Simulation summary

Au2SnF8 (P-1) / r2SCAN+rVV10 / density ρ 7.05 g/cc / energy above the lowest-energy combination of other phases 23 meV per atom / cohesive energy (E_coh) 3.41 eV/atom
La4Ni2Ru (I-42d) / DFT-r2SCAN / density ρ 7.29 g/cc / energy above the lowest-energy combination of other phases 43 meV per atom / cohesive energy (E_coh) 4.72 eV/atom / N(EF) 0.30 per eV per atom
SrSiF6 (R-3) / DFT-r2SCAN / density ρ 3.48 g/cc / energy above the lowest-energy combination of other phases 31 meV per atom / cohesive energy (E_coh) 5.25 eV/atom
Lu4MnS7 (Cm) / DFT-r2SCAN / density ρ 6.50 g/cc / energy above the lowest-energy combination of other phases 48 meV per atom / cohesive energy (E_coh) 5.51 eV/atom
Mn4Al3 (I4/mmm), spin polarization neglected / DFT-r2SCAN / density ρ 6.07 g/cc / cohesive energy (E_coh) 3.35 eV/atom / N(EF) 0.917 per eV per atom
InSn16(BF4)7F28 (Cm) / r2SCAN+rVV10 / density ρ 4.29 g/cc / energy above the lowest-energy combination of other phases 18 meV per atom / cohesive energy (E_coh) 4.60 eV/atom
ZnBe3O4 (I-42m) / DFT-r2SCAN / density ρ 4.10 g/cc / energy above the lowest-energy combination of other phases 83 meV per atom / cohesive energy (E_coh) 5.59 eV/atom
Ni2Co3O8 (C2/m) / DFT-r2SCAN / density ρ 5.61 g/cc / energy above the lowest-energy combination of other phases 69 meV per atom / cohesive energy (E_coh) 4.67 eV/atom / N(EF) 0.17 per eV per atom
Zr5CrSb2 (I4/mcm) / DFT-PBEsol / density ρ 7.54 g/cc / energy above the lowest-energy combination of other phases 30 meV per atom / N(EF) 0.85 per eV per atom
Zr27Ti9CN35 (Cm), no spin / DFT-r2SCAN / density ρ 6.84 g/cc / cohesive energy (E_coh) 7.03 eV/atom / N(EF) 0.321 per eV per atom
ThRh2In (P63/mmc) / DFT-r2SCAN / density ρ 11.29 g/cc / energy above the lowest-energy combination of other phases 51 meV per atom / cohesive energy (E_coh) 5.61 eV/atom / N(EF) 0.68 per eV per atom
Zr2Nb2Rh (I4/mmm) / DFT-r2SCAN / density ρ 8.38 g/cc / energy above the lowest-energy combination of other phases -10 meV per atom / cohesive energy (E_coh) 6.28 eV/atom / N(EF) 0.97 per eV per atom
CrSI (Pmmn) / DFT-r2SCAN / density ρ 4.34 g/cc / energy above the lowest-energy combination of other phases 2 meV per atom / cohesive energy (E_coh) 3.44 eV/atom
Ca2GeO4 (I41/acd) / DFT-r2SCAN / density ρ 4.42 g/cc / cohesive energy (E_coh) 5.48 eV/atom; vs observed: Ca2GeO4 (γ, olivine type, Pnma): density 3.53 g/cm³
CrZn15Ge16P32 (I-4) / DFT-r2SCAN / density ρ 4.14 g/cc / energy above the lowest-energy combination of other phases 18 meV per atom / cohesive energy (E_coh) 3.33 eV/atom
AuSn3Se2 (P4/nmm) / DFT-r2SCAN / density ρ 6.82 g/cc / energy above the lowest-energy combination of other phases 153 meV per atom / cohesive energy (E_coh) 3.24 eV/atom / N(EF) 0.24 per eV per atom
SrAg3As2 (P-3m1) / r2SCAN+rVV10 / density ρ 7.33 g/cc / energy above the lowest-energy combination of other phases 102 meV per atom / cohesive energy (E_coh) 3.31 eV/atom / N(EF) 0.62 per eV per atom
CsCl-type ZrZn / DFT-r2SCAN / density ρ 7.09 g/cc / cohesive energy (E_coh) 3.90 eV/atom / N(EF) 0.158 per eV per atom
Co2Si (Pnma) / DFT-r2SCAN / density ρ 7.74 g/cc / energy above the lowest-energy combination of other phases 4 meV per atom / cohesive energy (E_coh) 5.02 eV/atom / N(EF) 0.47 per eV per atom; vs observed: density 7.46 g/cm³ (X-ray)
InAl2N3 (P63mc) / r2SCAN+rVV10 / density ρ 4.87 g/cc / energy above the lowest-energy combination of other phases 112 meV per atom / cohesive energy (E_coh) 5.14 eV/atom
Ag4TeS5 (I4/m) / DFT-r2SCAN / density ρ 6.14 g/cc / energy above the lowest-energy combination of other phases 55 meV per atom / cohesive energy (E_coh) 2.88 eV/atom / N(EF) 0.42 per eV per atom
Ca2PtN2 (Immm) / r2SCAN+rVV10 / density ρ 6.81 g/cc / energy above the lowest-energy combination of other phases 142 meV per atom / cohesive energy (E_coh) 4.77 eV/atom
K4ZnAs2 (R-3m) / DFT-r2SCAN / density ρ 2.42 g/cc / energy above the lowest-energy combination of other phases -65 meV per atom / cohesive energy (E_coh) 2.11 eV/atom
K2RuONBr5 (Pnma) / r2SCAN+rVV10 / density ρ 3.82 g/cc / energy above the lowest-energy combination of other phases 7 meV per atom / cohesive energy (E_coh) 3.45 eV/atom